tetragonal Ba1 Bi1 Sr1 in I4/mmm, element: F by r²SCAN → mean binding energy of F in the voids 5.94 eV per atom, swelling on filling with F 4.7 %, F atoms taken up per formula unit 1, energy above rivals once filled with F 70 meV per atom, mean binding energy of the F that fills it 5.94 eV